DFT results

α-quartz SiO2(0001) with a geminal silanol density of 9.7 nm⁻², etch step (*O)2SiF2 + NH3(g) → (*O)SiF2(NH2) + *OH (NH3 breaking the Si-O back bond), 1.44 nm² supercell by HSE06-D3(BJ)//r²SCAN+rVV10 (remark: r2SCAN+rVV10 missed its lab check on barriers; a higher saddle may lie on the way) => E_act (adsorbed reactants → TS) 1.74 eV, barrier height relative to the separated reactants 0.95 eV, ΔE‡_rev 0.38 eV
otherwise clean silicon(001)-2×1, strained by +3.0% in-plane, reaction SiH2* → SiH* + H* (decomposition of an adsorbed fragment; the group's H moves to a surface Si atom that is two bonds from its site) bridging the two atoms of one dimer (Si and Si), surface cell area 2.51 nm² by RPBE//r²SCAN+rVV10 (remark: r2SCAN+rVV10 missed its lab check on barriers; a bare dimer is flat rather than buckled in some state; on this stretched face a flat dimer may be lower; the path was followed in a higher electronic state) => activation barrier 1.15 eV, backward reaction barrier 0.86 eV